DFT results

HISS run on monoclinic HfO2, Nb_Hf–V_O, O site with Hf coordination number 4 and average bond distance 2.20 Å, supercell moment 1 μB for charge 0, 2 μB for charge -1 (remark: such values missed their lab check) finished: relaxation energy (charge 0, from the geometry of charge -1) = 0.85 eV, Huang Rhys factor (charge 0, from the geometry of charge -1) = 16, effective phonon energy (charge 0, along the 0/-1 configuration coordinate) = 46 meV, relaxation energy (charge -1, from the geometry of charge 0) = 0.83 eV, Huang Rhys factor (charge -1, from the geometry of charge 0) = 16, effective phonon energy (charge -1, along the 0/-1 configuration coordinate) = 45 meV